Simulation summary

We ran r2SCAN-D4//ωB97X-D3(BJ) on the gas-phase dissociative electron attachment e⁻ + SiH2=NH → SiH2 + NH⁻ (parent molecule: silanimine) (remark: not checked against measurements) and found that its thermochemical threshold energy at 0 K is 4.41 eV.